Simulation summary

According to PBEsol on r2SCAN geometries, an extra Sn atom in amorphous Zr2Al2O7 (charge +4, Fermi level at mid-gap, mean over cells' lowest sites) (remark: not checked against measurements; a learned potential made the glass) has a dissolution energy relative to bulk Sn of 1.39 eV and a solution energy referenced to the isolated Sn atom of -2.18 eV. According to HSE06, a Sn-vacancy complex (SnGe–VGe) in Ge-I (ground-state configuration in each charge state) has a formation enthalpy change ΔH_f of the defect (q = -1, E_F = E_VBM) at -1.5% hydrostatic volumetric strain of -113 meV, a formation enthalpy change ΔH_f of the defect (q = -1, E_F = E_VBM) at +1.5% hydrostatic volumetric strain of 99 meV, a ΔE_f at -2% biaxial strain in the (001) plane, lowest-energy defect orientation, q = -1, E_F = E_VBM of -410 meV, a ΔE_f at +2% biaxial strain in the (001) plane, lowest-energy defect orientation, q = -1, E_F = E_VBM of -84 meV, a change in defect formation energy at -1% strain under uniaxial stress along [110] for charge state -1, most favorable orientation, Fermi level at the VBM of -192 meV and a change in defect formation energy at +1% strain under uniaxial stress along [110] for charge state -1, most favorable orientation, Fermi level at the VBM of -92 meV. According to r2SCAN, SiO2 (P42/mnm, #136) (rutile-type structure, uniaxial tension along [110], other stresses relaxed) (remark: past the first instability in r2SCAN) has an elastic strain energy per atom under a tensile strain of 5% of 30.1 meV/atom, an elastic strain energy per atom under a tensile strain of 7.5% of 61.9 meV/atom, an elastic strain energy per atom under a tensile strain of 10% of 100.0 meV/atom, an elastic strain energy per atom under a tensile strain of 12.5% of 141.7 meV/atom, an elastic strain energy per atom under a tensile strain of 15% of 184.8 meV/atom and an elastic strain energy per atom under a tensile strain of 17.5% of 227.7 meV/atom. At the r2SCAN with semicore states level, an O atom (bonded to 4 Zn at 1.95 to 2.02 Å) in amorphous In-Zn-O with In:Zn = 1:2 (pristine, quenched model 4) (remark: such values missed their lab check; a learned potential made the glass) shows a ¹⁷O NMR quadrupolar coupling parameter C_Q of -2.42 MHz. According to ωB97M-V with measured sublimation enthalpies, the reaction Rh(hfac)(CO)2(g) + 9/4 N2H4(g) → Rh(s) + CO2(g) + 4 HCN(g) + 2 CO(g) + 1/4 N2(g) + 6 HF(g) (hfac: hexafluoroacetylacetonate) (remark: this method missed its lab check) has a Δ_rH(298 K) of -0.13 eV. At the RPBE level, an Y monomer on Hf(0001) (remark: the same calculation in r2SCAN+rVV10 missed its lab check on barriers; the slab's magnetism may be an artefact) shows an E_d (hopping, easiest direction) of 0.091 eV. According to HSE06 ΔSCF on r2SCAN+rVV10 geometries, a C atom (in C6H16N2Zr; bonded to 3 H and N; one of 2 alike) of the adsorbed product of the step O-H* + O-Zr(NEtMe)3* → (O)2Zr(NEtMe)2* + HNEtMe (earlier: Zr(NEtMe)4 binds at O-H and loses NEtMe as HNEtMe) on hydroxylated hexagonal La2O3(0001), with 10.0 OH per nm² (coverage 0.83 per nm²) (remark: not checked against measurements; one of several forms of this termination; the surface is metastable, as it has a lower form; the product may have lower forms; a little less sure, as it converged slowly) has a ΔE_B(C 1s) referenced to the mean of 4 C atoms bonded to 3 H and N in gas-phase TEMAZ of -1.73 eV. According to G0W0@ωB97X-D3(BJ)//ωB97X-D3(BJ), gaseous MoCp(OMe) (name: (cyclopentadienyl)(methoxo)molybdenum) (remark: not checked against measurements) has an ionization energy of occupied level 13, counted from the highest, degenerate levels grouped of 18.0 eV, an ionization energy of occupied level 14, counted from the highest, degenerate levels grouped of 21.8 eV, an ionization energy of occupied level 15, counted from the highest, degenerate levels grouped of 22.5 eV, an ionization energy of occupied level 16, counted from the highest, degenerate levels grouped of 26.8 eV and an ionization energy of occupied level 17, counted from the highest, degenerate levels grouped of 29.9 eV. According to r2SCAN, an extra K atom in amorphous TeO2 (charge +1, mean over cells' lowest sites) (remark: a learned potential made the glass) has an electrons lost by K according to Bader charge analysis of 0.85 e and a net magnetic moment (spin) of 0.0 μB. At the HSE06 level, interstitial Mn in Cu2O (Pn-3m) (remark: a lower state may be missing; the guest may have taken a host atom's site; this method missed its lab check) shows a lowest stable charge state of 0.00 e. According to r2SCAN+rVV10, a Cl atom (bonded to 3 Ir of the surface) of reacted SOCl2 (split into ClOS (on Ir and O) and Cl (on Ir)) on Ir(111)-(2×2) with 0.25 ML of O in fcc sites (surface coverage 0.98 nm⁻²) (remark: other products may be lower) has a min. Cl-Ir bond length (to surface) of 2.45 Å, a longest Cl–Ir bond length to the surface of 2.61 Å and a z − z(top heavy atom of the adsorbate-free surface) of 0.7 Å. According to r2SCAN, Zr impurity at the (20-21) symmetric tilt boundary with [1-210] tilt axis in hexagonal close-packed Ru (solute on the most highly compressed Ru site, 0.72 nm² of boundary per solute atom) (remark: this method missed its lab check) has an E_seg vs. substitutional solute in bulk Ru (E_seg < 0: segregation favored) of 0.16 eV.